First-principles data

orthorhombic Ca₃SbP [Pnma] | r2SCAN+rVV10 | elastic constant C44: 20.1 GPa | elastic constant C55: 26.7 GPa | elastic constant C66: 26.6 GPa